[r2SCAN+D3(BJ)] In₂Al₂Ga₂Te₅Se (Cm): volume per atom = 31.7 Å³ per atom